DFT results

DFT-HSE06 run on interstitial H near the interface of amorphous Al2O3 on amorphous SiO2, 3.0 Å into the amorphous Al2O3 from interface 1, bonded to 1 O at charge +1, bonded to 2 Al at charge -1 (remark: one site in one model; a metastable level; includes a wider rearrangement of the stack; the H stays a proton, with its electrons on the stack's own atoms; its depth differs with its charge; this method missed its lab check) finished: thermodynamic transition level ε(+1/0) relative to the valence band maximum of amorphous Al₂O₃ = 4.70 eV, depth of the (+1/0) defect level below the conduction band edge of amorphous Al₂O₃ = 0.74 eV, thermodynamic transition level ε(+1/0) relative to the valence band maximum of amorphous SiO₂ = 5.22 eV, depth of the (+1/0) defect level below the conduction band edge of amorphous SiO₂ = 2.25 eV